At the r2SCAN level, trinickel silicide (Pm-3m, no. 221) (L12-ordered, fully relaxed [110] tensile test) shows a transverse strain ε⊥ orthogonal to [001] and the load under an applied tensile strain of 1% of -0.1 % and a transverse strain ε⊥ orthogonal to [001] and the load under an applied tensile strain of 2.5% of -0.2 %.
At the PBEsol level, cobalt metal (P63/mmc, no. 194) (stretched along [0001] with all other stress components relaxed to a constant 2 GPa hydrostatic tension, stress and strain in excess of their hydrostatic values) (remark: past the first instability in PBEsol) shows a lateral strain ε_lat parallel to [2-1-10] at 12.5% axial extension of -1.9 %, a lateral strain ε_lat parallel to [2-1-10] at 15% axial extension of -2.1 %, a lateral strain ε_lat parallel to [2-1-10] at 17.5% axial extension of -2.4 %, a lateral strain ε_lat parallel to [2-1-10] at 20% axial extension of -2.6 %, a lateral strain ε_lat parallel to [2-1-10] at 22.5% axial extension of -2.8 % and a lateral strain ε_lat parallel to [2-1-10] at 25% axial extension of -3.0 %.
At the r2SCAN level, magnesium aluminum oxide (Fd-3m, no. 227) (spinel structure, tensile strain along [100], other stress components free to relax) (remark: past the first instability in r2SCAN) shows a transverse strain ε⊥ orthogonal to [010] and the load under an applied tensile strain of 17.5% of -4.4 %, a transverse strain ε⊥ orthogonal to [010] and the load under an applied tensile strain of 20% of -4.7 %, a transverse strain ε⊥ orthogonal to [010] and the load under an applied tensile strain of 22.5% of -5.0 %, a transverse strain ε⊥ orthogonal to [010] and the load under an applied tensile strain of 25% of -5.2 % and a transverse strain ε⊥ orthogonal to [010] and the load under an applied tensile strain of 27.5% of -5.4 %.
According to r2SCAN, barium difluoride (Fm-3m, no. 225) (C1 (fluorite) structure, fully relaxed tensile deformation in the [111] direction) has a lateral strain ε_lat parallel to [1-10] at 15% axial extension of -3.3 %, a lateral strain ε_lat parallel to [1-10] at 17.5% axial extension of -3.6 % and a lateral strain ε_lat parallel to [1-10] at 20% axial extension of -3.8 %.
According to r2SCAN, carborundum (P63mc, no. 186) (6H phase, stretched in the [10-10] direction, transverse and shear stresses relaxed) has a lateral strain ε_lat parallel to [-12-10] at 15% axial extension of -1.3 %, a lateral strain ε_lat parallel to [-12-10] at 17.5% axial extension of -1.3 %, a lateral strain ε_lat parallel to [-12-10] at 18.8% axial extension of -1.3 % and a lateral strain ε_lat parallel to [-12-10] at 20% axial extension of -1.3 %.
At the r2SCAN level, ruthenium oxide (P42/mnm, no. 136) (rutile-type, [001] uniaxial tension, all other stress components relaxed) shows a lateral strain ε_lat parallel to [100] at 1% axial extension of -0.3 %, a lateral strain ε_lat parallel to [100] at 2.5% axial extension of -0.8 %, a lateral strain ε_lat parallel to [100] at 5% axial extension of -1.5 %, a lateral strain ε_lat parallel to [100] at 7.5% axial extension of -2.1 %, a lateral strain ε_lat parallel to [100] at 10% axial extension of -2.6 % and a lateral strain ε_lat parallel to [100] at 12.5% axial extension of -3.1 %.
At the r2SCAN level, a periodically ordered alloy containing 1 C_Ge per 16 Ge lattice sites in germanium (Fd-3m, no. 227) (charge-neutral Ge15C cell with F-43m symmetry, under [111] uniaxial tensile stress, remaining stresses zero) shows a lateral strain ε_lat parallel to [1-10] at 15% axial extension of -1.5 %, a lateral strain ε_lat parallel to [1-10] at 17.5% axial extension of -1.6 % and a lateral strain ε_lat parallel to [1-10] at 20% axial extension of -1.6 %.
According to r2SCAN, rhodium monosilicide (P213, no. 198) (B20 structure, uniaxial tension along [110]) has a lateral strain ε_lat parallel to [001] at 11.1% axial extension of -3.5 %, a lateral strain ε_lat parallel to [001] at 11.5% axial extension of -3.9 %, a lateral strain ε_lat parallel to [001] at 12.5% axial extension of -3.9 %, a lateral strain ε_lat parallel to [001] at 12.8% axial extension of -3.8 %, a lateral strain ε_lat parallel to [001] at 13.1% axial extension of -3.8 % and a lateral strain ε_lat parallel to [001] at 13.8% axial extension of -3.7 %.
At the r2SCAN level, CuPd (Pm-3m, no. 221) ([100] tensile deformation with full transverse and shear relaxation) (remark: past the first instability in r2SCAN) shows a transverse strain ε⊥ orthogonal to [010] and the load under an applied tensile strain of 7.5% of -3.3 %, a transverse strain ε⊥ orthogonal to [010] and the load under an applied tensile strain of 8.8% of -3.9 % and a transverse strain ε⊥ orthogonal to [010] and the load under an applied tensile strain of 10% of -4.4 %.
According to r2SCAN, niobium mononitride (Fm-3m, no. 225) ([111] tensile test at a constant confining pressure of 8 GPa, other stresses relaxed, stress and strain measured from the hydrostatically compressed state) (remark: in r2SCAN the structure is unstable, or nearly so, even before it's strained) has a transverse strain ε⊥ orthogonal to [1-10] and the load under an applied tensile strain of 55% of -9.9 %, a transverse strain ε⊥ orthogonal to [1-10] and the load under an applied tensile strain of 57.5% of -10.0 % and a transverse strain ε⊥ orthogonal to [1-10] and the load under an applied tensile strain of 60% of -10.2 %.
At the r2SCAN level, TaAl3 (I4/mmm) (D022 structure, under a constant hydrostatic tension of 2 GPa, in tension along [001], other stresses relaxed, stress and strain counted from the hydrostatic state) (remark: past the first instability in r2SCAN) shows a lateral strain ε_lat parallel to [100] at 15% axial extension of -1.2 %, a lateral strain ε_lat parallel to [100] at 17.5% axial extension of -1.3 %, a lateral strain ε_lat parallel to [100] at 20% axial extension of -1.5 %, a lateral strain ε_lat parallel to [100] at 22.5% axial extension of -1.6 %, a lateral strain ε_lat parallel to [100] at 25% axial extension of -1.6 % and a lateral strain ε_lat parallel to [100] at 27.5% axial extension of -1.7 %.
According to r2SCAN, calcia (Fm-3m, no. 225) ([110] tensile deformation with full transverse and shear relaxation) has a transverse strain ε⊥ orthogonal to [001] and the load under an applied tensile strain of 1% of -0.2 %, a transverse strain ε⊥ orthogonal to [001] and the load under an applied tensile strain of 2.5% of -0.5 %, a transverse strain ε⊥ orthogonal to [001] and the load under an applied tensile strain of 5% of -1.0 %, a transverse strain ε⊥ orthogonal to [001] and the load under an applied tensile strain of 7.5% of -1.3 %, a transverse strain ε⊥ orthogonal to [001] and the load under an applied tensile strain of 10% of -1.4 % and a transverse strain ε⊥ orthogonal to [001] and the load under an applied tensile strain of 12.5% of -1.5 %.
According to r2SCAN, InN (P63mc) (wurtzite structure, in tension along [10-10], other stresses relaxed) has a transverse strain ε⊥ orthogonal to [-12-10] and the load under an applied tensile strain of 15% of -5.7 %, a transverse strain ε⊥ orthogonal to [-12-10] and the load under an applied tensile strain of 16.2% of -7.1 %, a transverse strain ε⊥ orthogonal to [-12-10] and the load under an applied tensile strain of 16.9% of -7.9 % and a transverse strain ε⊥ orthogonal to [-12-10] and the load under an applied tensile strain of 17.2% of -9.1 %.
According to r2SCAN, potassium tantalum oxide (Pm-3m, no. 221) (cubic perovskite, ideal tensile test along [110], cell free to relax under zero stress in the other components) (remark: run without spin, though a magnetic state lies lower at the highest stress; past the first instability in r2SCAN) has a transverse strain ε⊥ orthogonal to [001] and the load under an applied tensile strain of 30% of -4.8 %, a transverse strain ε⊥ orthogonal to [001] and the load under an applied tensile strain of 32.5% of -4.7 %, a transverse strain ε⊥ orthogonal to [001] and the load under an applied tensile strain of 35% of -4.6 %, a transverse strain ε⊥ orthogonal to [001] and the load under an applied tensile strain of 37.5% of -4.6 %, a transverse strain ε⊥ orthogonal to [001] and the load under an applied tensile strain of 40% of -4.5 % and a transverse strain ε⊥ orthogonal to [001] and the load under an applied tensile strain of 42.5% of -4.6 %.
At the r2SCAN level, tantalum mononitride (P-62m, no. 189) (ε-phase, tensile loading axis [0001], lateral and shear stresses relaxed) shows a lateral strain ε_lat parallel to [2-1-10] at 15% axial extension of -2.9 % and a lateral strain ε_lat parallel to [2-1-10] at 17.5% axial extension of -3.2 %.
According to r2SCAN, a periodically ordered alloy containing 1 Ag_Ru per 16 Ru lattice sites in ruthenium metal (P63/mmc, no. 194) (charge-neutral Ru15Ag cell with P-6m2 symmetry, under [0001] uniaxial tensile stress, remaining stresses zero) (remark: run without spin, though a magnetic state lies lower at the highest stress) has a lateral strain ε_lat parallel to [2-1-10] at 12.5% axial extension of -2.4 %, a lateral strain ε_lat parallel to [2-1-10] at 15% axial extension of -2.8 %, a lateral strain ε_lat parallel to [2-1-10] at 17.5% axial extension of -3.2 % and a lateral strain ε_lat parallel to [2-1-10] at 20% axial extension of -3.6 %.
According to r2SCAN, titania (I41/amd, no. 141) (anatase, pulled along [100] with all other stresses relaxed to zero) (remark: past the first instability in r2SCAN) has a lateral strain ε_lat parallel to [010] at 5% axial extension of -1.0 %, a lateral strain ε_lat parallel to [010] at 7.5% axial extension of -1.4 %, a lateral strain ε_lat parallel to [010] at 10% axial extension of -1.8 %, a lateral strain ε_lat parallel to [010] at 12.5% axial extension of -2.1 %, a lateral strain ε_lat parallel to [010] at 15% axial extension of -2.4 % and a lateral strain ε_lat parallel to [010] at 17.5% axial extension of -2.6 %.
According to r2SCAN, zirconium mononitride (Fm-3m, no. 225) ([111] tensile test at a constant confining pressure of 4 GPa, other stresses relaxed, stress and strain measured from the hydrostatically compressed state) has a transverse strain ε⊥ orthogonal to [1-10] and the load under an applied tensile strain of 1% of -0.3 %, a transverse strain ε⊥ orthogonal to [1-10] and the load under an applied tensile strain of 2.5% of -0.7 %, a transverse strain ε⊥ orthogonal to [1-10] and the load under an applied tensile strain of 5% of -1.4 %, a transverse strain ε⊥ orthogonal to [1-10] and the load under an applied tensile strain of 7.5% of -2.0 %, a transverse strain ε⊥ orthogonal to [1-10] and the load under an applied tensile strain of 10% of -2.5 % and a transverse strain ε⊥ orthogonal to [1-10] and the load under an applied tensile strain of 12.5% of -3.0 %.
At the r2SCAN level, a periodically ordered alloy containing 1 Zr_W per 16 W lattice sites in wolfram (Im-3m, no. 229) (W15Zr (Pm-3m), neutral cell, [100] uniaxial tension with lateral and shear stresses relaxed) shows a transverse strain ε⊥ orthogonal to [010] and the load under an applied tensile strain of 15% of -4.2 %, a transverse strain ε⊥ orthogonal to [010] and the load under an applied tensile strain of 17.5% of -5.1 % and a transverse strain ε⊥ orthogonal to [010] and the load under an applied tensile strain of 20% of -5.9 %.
At the r2SCAN level, iridium monosilicide (Pnma, no. 62) (MnP prototype, b < a < c setting, [001] tensile loading, other stresses relaxed to zero) shows a transverse strain ε⊥ orthogonal to [100] and the load under an applied tensile strain of 15% of -8.9 %, a transverse strain ε⊥ orthogonal to [100] and the load under an applied tensile strain of 17.5% of -9.9 %, a transverse strain ε⊥ orthogonal to [100] and the load under an applied tensile strain of 18.8% of -10.4 % and a transverse strain ε⊥ orthogonal to [100] and the load under an applied tensile strain of 20% of -11.0 %.
According to r2SCAN, Ni3Sn4 (C2/m) (Ni3Sn4-type structure, axes b < c < a, β = 105°, in tension along [001], other stresses relaxed) has a transverse strain ε⊥ orthogonal to [010] and the load under an applied tensile strain of 1% of -0.3 %, a transverse strain ε⊥ orthogonal to [010] and the load under an applied tensile strain of 2.5% of -0.6 %, a transverse strain ε⊥ orthogonal to [010] and the load under an applied tensile strain of 5% of -1.1 %, a transverse strain ε⊥ orthogonal to [010] and the load under an applied tensile strain of 7.5% of -1.5 %, a transverse strain ε⊥ orthogonal to [010] and the load under an applied tensile strain of 8.8% of -1.6 % and a transverse strain ε⊥ orthogonal to [010] and the load under an applied tensile strain of 10% of -1.8 %.
At the r2SCAN level, cobalt monoaluminide (Pm-3m, no. 221) ([111] tensile test at a constant confining pressure of 4 GPa, other stresses relaxed, stress and strain measured from the hydrostatically compressed state) (remark: run without spin, though a magnetic state lies lower at the highest stress) shows a lateral strain ε_lat parallel to [1-10] at 30% axial extension of -5.5 % and a lateral strain ε_lat parallel to [1-10] at 32.5% axial extension of -6.0 %.
According to r2SCAN, boron monoarsenide (F-43m, no. 216) ([100] tensile test at a constant confining pressure of 8 GPa, other stresses relaxed, stress and strain measured from the hydrostatically compressed state) has a lateral strain ε_lat parallel to [010] at 30% axial extension of -2.6 %, a lateral strain ε_lat parallel to [010] at 32.5% axial extension of -3.0 %, a lateral strain ε_lat parallel to [010] at 35% axial extension of -3.5 % and a lateral strain ε_lat parallel to [010] at 37.5% axial extension of -4.4 %.
According to r2SCAN, cadmium(II) sulfide (P63mc, no. 186) (WZ, [10-10] tension, other σij = 0) has a transverse strain ε⊥ orthogonal to [-12-10] and the load under an applied tensile strain of 15% of -5.6 %, a transverse strain ε⊥ orthogonal to [-12-10] and the load under an applied tensile strain of 17.5% of -7.1 %, a transverse strain ε⊥ orthogonal to [-12-10] and the load under an applied tensile strain of 19.4% of -8.7 %, a transverse strain ε⊥ orthogonal to [-12-10] and the load under an applied tensile strain of 20% of -9.4 % and a transverse strain ε⊥ orthogonal to [-12-10] and the load under an applied tensile strain of 20.3% of -9.8 %.